First-principles data

| Crystal | Space group | System | Method | Remark | Result |
|---|---|---|---|---|---|
| reaction Ta(N(CH3)2)4N* + H* → Ta(N(CH3)2)3N* + HN(CH3)2* on N-terminated ε-TaN(10-11) | - | - | harmonic transition-state theory on r2SCAN+rVV10//rev-vdW-DF2 | the same calculation in rev-vdW-DF2 missed its lab check on barriers | log10 of the forward reaction rate per site in s⁻¹ at unit coverages and 200 °C -12.1; log10 of the forward reaction rate per site in s⁻¹ at unit coverages and 300 °C -7.6; log10 of the forward reaction rate per site in s⁻¹ at unit coverages and 400 °C -4.5; log10 of the reverse rate constant in s⁻¹ at 300 °C, per site at unit coverages -16.8 |
| amorphous SiBCN (hydrogen content 8 at.%, cell composition Si₂₈B₂₄N₅₄C₈H₁₀) | - | reaction Si-N + H2O → Si-OH + H-N of one molecule with one Si-N bond, for cleavage of one typical 1.71 Å bond between the attacked Si center with 3 N and 1 C ligands and a leaving N shared by 1 H and 2 Si at 114 and 128 degrees to that bond | r2SCAN on r2SCAN+rVV10 geometries | barely checked against measurements; the glass is a bond-switching model; this glass's gap and easiest reactions may be those of defects; probably about 0.2 eV too low, to judge by coupled cluster on molecules; the attacked bond doesn't fully break | TS energy (relative to the isolated molecule and bare glass) 1.75 eV; reaction barrier measured from the molecule's most stable state beside the bond 2.23 eV |
| grain-boundary Cl in fcc Cu (Σ17 symmetric tilt, (410) plane, [001] axis) | - | 0.79 nm² per solute atom | RPBE | the same calculation in r2SCAN missed its lab check | solute binding energy at the most stable site relative to a substitutional site in bulk Cu, negative if bound -1.10 eV |
| amorphous Si₃N₄ with NH₂ and NH (rearranged, 6.9 HF adsorbed per nm²) | - | removal of one surface atom as SiF4(g), simulation cell with a 1.16 nm² cross-section parallel to the surface | HSE06//r2SCAN+rVV10 | not checked against measurements; a rebuilt layer, which a real surface needn't reach; an upper bound; one patch of a glass that a learned potential made | removal energy of the most easily removed site found, with surface species providing any ligands 4.12 eV |
| Hf₅Sb₃Zn | P6₃/mcm, no. 193 | DFT-r2SCAN optimised crystal structure | HSE06 | - | specific Sharvin conductance, (0001) plane 0.269 ×10¹⁵ S/m²; specific Sharvin conductance, (101̄0) plane 0.265 ×10¹⁵ S/m²; specific Sharvin conductance, (112̄0) plane 0.267 ×10¹⁵ S/m²; specific Sharvin conductance, (101̄1) plane 0.285 ×10¹⁵ S/m² |
| reaction Ni(acac)* → Ni(CH3C(O)CHC(CH2)O)* + H* on Ni(111) | - | acac: acetylacetonate | RPBE//rev-vdW-DF2 | this method puts whole depositions too far uphill | reaction energy relative to isolated adsorbed species, without coadsorbate interactions 0.60 eV |
| a 6-atom Rh cluster on bare TiN(111), ending in Ti | - | unreacted with the surface | PBEsol | the same calculation in r2SCAN+rVV10 missed its lab check; a larger cell may hold a lower, longer shape; the slab's magnetism may be an artefact | energy of the heaped or upright form less the flat-lying form 3.66 eV |
| Si dangling bond (backed by three O) with added O near the interface of SiO2 on the polar faces of 4H-SiC | - | 4.6 Å into a-SiO₂ from interface 1, SiO₂/4H-SiC(0001) (Si face) | r2SCAN | one site in one model; the site was built around H, so may be tight; a lower structure may be missing; the passivant also bonds to other atoms; not checked against measurements | binding energy of O relative to a free O atom (positive if bound), charge state -1 before and after binding 7.82 eV; binding energy relative to an isolated O atom with the Fermi level at midgap of 4H-SiC (positive = bound) 6.21 eV; binding energy relative to an isolated O atom with the Fermi level at the conduction band minimum of 4H-SiC (positive = bound) 7.71 eV |
| bcc Mo(110) / 28.3 O atoms per nm² / bcc W(110) junction | - | bottom layer first, strain at most 0.3%, close-packed rows parallel | r2SCAN + Landauer transport | this method missed its lab check on sharp joins of pure metals; an idealized interface | RA_↑ 127 fΩ m²; spin-down specific resistance 48.6 fΩ m² |
| calcium-doped HfO₂, antipolar orthorhombic phase (Pbca), 3.12% of cation sites doped, 1.56% of oxygen sites vacant as compensation | - | epitaxially strained to the (001) plane of the polar phase at +2% biaxial strain, in its own lowest-energy orientation, single Hf₃₁CaO₆₃ SQS | r2SCAN+rVV10 | - | effective coordination of Ca atoms 6.0; mean bond distance of Ca to its bonded neighbours 2.324 Å; effective coordination of Hf atoms 6.7; mean bond distance of Hf to its bonded neighbours 2.141 Å; effective coordination of O atoms 3.4; mean bond distance of O to its bonded neighbours 2.141 Å |
| B₂CoMo₂ | Immm, no. 71 | - | HSE06 | not checked against measurements; this method has a lower state, which isn't used | Fermi surface area (both spin channels included) 29.6 Å⁻²; vF (Fermi-surface average) 4.72 ×10⁵ m/s; electronic density of states at the Fermi energy, N(EF) 0.458 states/(eV atom) |
| alpha-Al₂O₃ | R3̄c, no. 167 | P atom occupying an Al lattice site, minimum-energy configuration at every charge state | HSE06 | the supercell may bias an open shell's anisotropy; it may have changed its form; not checked against measurements | (0/-1) charge transition level above the VBM at -1% strain under uniaxial stress along [100] 6.162 eV; (0/-1) charge transition level above the VBM at +1% strain under uniaxial stress along [100] 5.948 eV |
| defect complex of an oxygen vacancy and an added fluorine atom near the a-HfO₂/a-InGaZnO₄ heterointerface | - | 1.9 Å from interface 1 on the amorphous HfO₂ side | HSE06 | one site in one model; includes a wider rearrangement of the stack; a lower structure may be missing; not checked against measurements | binding energy Eb referenced to an isolated F atom, positive for a bound state, for the Fermi level at the valence band maximum of amorphous InGaZnO₄ 1.54 eV; F binding energy with EF at midgap of a-InGaZnO₄ (free-atom reference, positive = bound) 2.85 eV; Eb(F) at EF = EC of a-InGaZnO₄ (vs. free F atom, Eb > 0 means bound) 4.16 eV |
| gaseous AuMe3(CO) | - | - | PBE0-D3(BJ) | - | electric dipole moment 1.13 D; HOMO level -6.80 eV; computed E_LUMO − E_HOMO 4.88 eV; E_ZPVE 308.3 kJ mol⁻¹; absolute entropy at 298 K (standard state) 411 J/(mol K); calculated harmonic wavenumber of the strongest IR absorption band 2217 cm^-1 |
| CpH adsorbed on Ir(111), with a quarter layer of O in fcc hollows (2×2) | - | coverage 0.98 × 10¹⁴ cm⁻², molecular state | r2SCAN+rVV10 | a bond of the surface opens | energy cost of deforming the surface to its adsorbed geometry 1.66 eV; E_def(adsorbate) 2.64 eV; adsorbate-surface interaction energy E_int at the adsorbed geometry -6.26 eV; change in nonlocal dispersion energy on adsorption -0.64 eV |
| gas-phase negative ion formation via e⁻ + WO₂H → W(O)H + O⁻ | - | - | r2SCAN-D4//ωB97X-D3(BJ) | not checked against measurements | thermochemical onset at 0 K 6.08 eV |
| reactant complex of the gas-phase ligand exchange Pt(acac)2 + BH3 → PtH(acac) + BH2OC(CH3)(CHC(CH3)(O)) | - | singlet; acac: acetylacetonate | r2SCAN-D4//ωB97X-D3(BJ) | not checked against measurements | enthalpy at 298 K with respect to the infinitely separated reactants -63.0 kJ mol⁻¹ |
| isolated neutral Cl–Cs atom pair | - | lowest-energy electronic solution found | scalar-relativistic r2SCAN | - | highest occupied orbital eigenvalue εH at 0.6 Å -3.83 eV; highest occupied orbital eigenvalue εH at 0.7 Å -4.02 eV; highest occupied orbital eigenvalue εH at 0.8 Å -2.99 eV; highest occupied orbital eigenvalue εH at 0.9 Å -4.53 eV; highest occupied orbital eigenvalue εH at 1 Å -2.89 eV; highest occupied orbital eigenvalue εH at 1.1 Å -2.03 eV |
| ligand dissociation step Mo(cyclo[CCHCHCHCHCH])(C₆H₆)(ad) → cyclo[CCHCHCHCHCH](ad) + Mo(C₆H₆)(ad) on the Si-terminated (110) facet of Mo₃Si | - | - | optB88-vdW//rev-vdW-DF2 | this method puts whole depositions too far uphill | reaction energy relative to isolated adsorbed species, without coadsorbate interactions -0.45 eV |
| Rh | Fm3̄m, no. 225 | free-standing (111) slab, 0.66 nm thick,, 3 atomic layers thick, top surface covered by an ordered oxygen overlayer at 8 atoms nm⁻², T = 300 K, current ∥ [12̄1] | r2SCAN | not checked against measurements; magnetic here, unlike the bulk, perhaps spuriously; functionals differ widely on its moments | Sharvin conductance per unit width 12.3 G₀/nm; ballistic conductance per unit cross-sectional area 1.45 ×10¹⁵ S/m²; ratio of ballistic conductance per cross-sectional area to that of the bulk 0.626; CRTA conductivity divided by the bulk value at identical τ 0.416; G↑/(G↑ + G↓) in the ballistic limit (↑ = majority spin) 49 %; ballistic conductance normalised by that of the bare film for the same transport direction 0.716 |
| bare, unpassivated amorphous InGaZnO₄ | - | surface O atom (bonded to Zn and 2 Ga; 0.9 Å below the surface's top heavy atom) | r2SCAN+rVV10 | one small patch, and a learned potential made the glass | d_O-Zn 1.82 Å; shortest O–Ga bond length 1.86 Å; d_max(O–Ga) 1.89 Å |
| hydrogen-passivated Si(100)-2×1 surface with a single H on every dimer atom | - | Cl atom (in Cl3In; bonded to In, and to Si of the surface) of reacted InCl3 (inserted into a surface Si-Si bond), surface concentration Γ = 0.85 nm⁻² | HSE06 ΔSCF on r2SCAN+rVV10 geometries | its lab check passed, but had no case like this; other products may be lower | Cl 2p3/2 BE (vs. E_vac of the adsorbate-free surface, one-point calibration to experiment) 204.39 eV |
| gaseous (hexafluoroacetylacetonato)(vinyltrimethylsilane)copper (Cu(hfac)(vtms)) | - | C atom (bonded to 2 H, C and Cu), isolated molecule | r2SCAN+rVV10 | - | d_C-H 1.09 Å; bond distance R(C–C) 1.40 Å; d_C-Cu 1.96 Å |
| wurtzite CoO(0001) with 5.7 bridging OH per nm² (a model of native cobalt oxide) | - | reaction OH* + BuSH → SBu* + H2O (BuSH = butanethiol), cell footprint 1.40 nm² | rev-vdW-DF2//r2SCAN+rVV10 | r2SCAN+rVV10 missed its lab check on barriers; includes a rearrangement of the surface; this method nearly closes the oxide's gap | barrier height measured from the adsorbed state 0.14 eV |
| Al(CH₃CH(CH₂)CH₃)2 adsorbed on Al/Co-terminated CoAl(110) | - | - | rev-vdW-DF2 | - | q_ads (Bader) 0.48 e; ΔΦ_ads at an area of 0.91 nm² per adsorbate -0.62 eV; highest harmonic wavenumber of the adsorbate 2992 cm^-1 |
| Cd + H dissociation channel of the isolated CdH molecule | - | - | PBE0-D3(BJ)//ωB97X-D3(BJ) | not checked against measurements | 0 K bond dissociation energy 0.77 eV |
| amorphous In-Zn oxide (In:Zn = 1:2) | - | Zn atom (bonded to 5 O; 2.15 Å from the defect) at an O vacancy (charge 0; the missing O was bonded to 2 In and 3 Zn; nearest metals Zn at 2.0 Å, In at 2.0 Å, Zn at 2.1 Å, In at 2.2 Å and Zn at 2.5 Å) | r2SCAN | such values missed their lab check; a learned potential made the glass; it may ionize in a larger cell | C_Q (e²qQ/h) of ⁶⁷Zn -15.5 MHz; quadrupolar asymmetry parameter ηQ 0.23 |
| one Pt atom on free-standing monolayer 1T-SnS2 with one S vacancy in the upper face | - | where it lands from below | r2SCAN+rVV10 | - | q_Bader(Pt) -0.04 e; μ_Pt (Hirshfeld) 0.00 Bohr magnetons; total magnetic moment 0 Bohr magnetons; minimum Pt–S distance 2.27 Å; minimum Pt–Sn distance 2.60 Å |
| B₃Ru₇ | P6₃mc, no. 186 | DFT-r2SCAN optimised crystal structure | r2SCAN | - | vF (Fermi-surface average) 2.15 ×10⁵ m/s |
| Si0.5Ge0.5(100), with OH on each dimer's Si and H on its Ge, on alternate sides of the row, after replacing 1.6 OH per nm² by Cl | - | reaction OH(surface) + 1/2 Cl2(g) → Cl(surface) + 1/2 O2(g) + 1/2 H2(g), simulation cell with a 1.23 nm² cross-section parallel to the surface | HSE06//r2SCAN+rVV10 | r2SCAN+rVV10 missed its lab check on metals; one random arrangement of the alloy | mean ΔE_rxn from zero up to this coverage 1.40 eV |
| CH₃-terminated α-cristobalite SiO₂(101) (4.9 Si-CH₃/nm²) | - | C atom (in CO; bonded to O, and to C and Si of the surface) of reacted CO (turned into C2H3O (with CH3 from the slab, on Si)), surface concentration Γ = 0.61 nm⁻² | HSE06 ΔSCF on r2SCAN+rVV10 geometries | not checked against measurements; other products may be lower; less sure, as electrons probably drifted into a level that the hole pulls down | C 1s core-electron binding energy shift (ΔCEBE) relative to C bound to O in an isolated CO molecule -4.48 eV |
| aqueous-phase Zr(OH)₃-OSi(OH)₃ | - | pre-attack state, target bond denoted by the dash | B3LYP-D4/C-PCM | - | zirconium–oxygen separation along the bond to the leaving group 1.992 Å |